- trigonal TaWN2 (P3m1), (11-20) facet, 6.1 Å film: DFT-PBEsol mean distance to the nearest neighbour 1.967 Å, distance between the film's outermost nuclei 4.938 Å, shortest distance between two atoms 1.926 Å
- orthorhombic NbWSi4 (Cmmm), (100) facet, 4.6 Å film: DFT (r2SCAN) mean distance to the nearest neighbour 2.506 Å, distance between the film's outermost nuclei 2.676 Å, shortest distance between two atoms 2.446 Å
- CoCu (C2/m), (100) surface, 4.0 Å film: DFT-PBEsol mean distance to the nearest neighbour 2.369 Å, distance between the film's outermost nuclei 2.120 Å, shortest distance between two atoms 2.291 Å
- rhombohedral Cd5S4Se (R3m), (11-20) facet, 8.3 Å film: DFT (r2SCAN) mean distance to the nearest neighbour 2.498 Å, distance between the film's outermost nuclei 7.034 Å, shortest distance between two atoms 2.467 Å
- monoclinic In4Se3S (Cm), two-dimensional crystal, 2 layers: PBE+D3(BJ) mean distance to the nearest neighbour 2.615 Å, height between the outermost atoms 13.70 Å, mean spacing of the layers 8.273 Å
- cubic NiCu2 (Fm-3m), (110) facet, 11.4 Å film: DFT-PBEsol mean distance to the nearest neighbour 2.333 Å, distance between the film's outermost nuclei 9.819 Å, shortest distance between two atoms 2.319 Å
- tetragonal NbP (niobium phosphide) (I4_1md), (110) facet, 8.2 Å film: DFT-PBEsol mean distance to the nearest neighbour 2.461 Å, distance between the film's outermost nuclei 7.153 Å, shortest distance between two atoms 2.380 Å
- alpha-tin monoxide, two-dimensional crystal, 2 layers: rev-vdW-DF2 mean distance to the nearest neighbour 2.244 Å, height between the outermost atoms 7.261 Å, mean spacing of the layers 4.908 Å